First-principles data

Calculations on La₂NF in No. 166 with r²SCAN yield a magnetic moment of 0.00 μ_B/atom.
Calculations on Nb₅Cu in No. 123 with GGA-PBEsol yield a heat of formation of 0.04 eV atom⁻¹.
With r²SCAN, we obtain for Hf₆CoAl₂ in No. 189 a density of 11.27 g cm⁻³, an energy relative to competing phases of -9 meV per atom, an E_coh of 5.90 eV atom⁻¹ and an electronic density of states at the Fermi level N(E_F) of 1.02 per eV per atom.
With r²SCAN, we obtain for FeIr₄ in No. 87 a maximum local magnetic moment of 3.20 μB, a μ_0M of 0.00 T, a magnitude of the spin polarization at the Fermi level of 0.00 % and an energetic preference for ferromagnetism over the lowest-lying alternative ordering of -9 meV per magnetic atom.
Calculations on Pd5AuTe in P4/mmm with r²SCAN yield a V/N of 17.2 Å^3/atom.
With r2SCAN+rVV10, we obtain for Na6CdCl8 in Fm-3m a density of 2.58 g cm⁻³, an energy relative to competing phases of -3 meV per atom and an E_coh of 3.25 eV atom⁻¹.
Calculations on Cu₂HgSiSe₂S₂ in No. 5 with HSE yield a calculated smallest direct gap of 1.21 eV.
With r²SCAN, we obtain for a B interstitial defect in monoclinic tridymite (SiO₂) in No. 9 (remark: with the framework broken) a binding energy of a single interstitial B atom of -3.69 eV.
Calculations on Hg₃In₂Te₆ in No. 5 with the study of doping limits (r2SCAN+rVV10, against HSE06's band edges) yield an n-type Fermi-level pinning position below the conduction band edge of 0.13 eV and a p-type doping limit relative to the valence band maximum of 0.34 eV.
With r²SCAN, we obtain for AgMgVO4 in Pnma a shear elastic modulus of 43 GPa and a Young's modulus of elasticity of 113 GPa.
With HSE06, as a correction to r2SCAN+rVV10, we obtain for a (100)-oriented surface of ErInF₆ in No. 225 (remark: 4f levels left out) a HSE06-calculated ionization energy (IE) of 12.40 eV and an electron affinity χ of the lowest-energy surface calculated with HSE06 of 4.13 eV.
Calculations on CuMg₂AlSe₄ in No. 31 with r2SCAN+rVV10 yield a shear elastic modulus of 21 GPa and a Young's modulus of elasticity of 56 GPa.